Simulation summary

interstitial H atom in the subsurface layers of the Al/Ni-terminated NiAl(110) slab, H coverage 10.0 atoms/nm² (7 per cell), most weakly bound atom at its most stable subsurface site within 2.15 Å of the surface, the rest staying adsorbed by r²SCAN+rVV10 on rescaled rev-vdW-DF2 geometries (remark: the same calculation in rev-vdW-DF2 missed its lab check on pure metals) => E − E(H on surface) 0.64 eV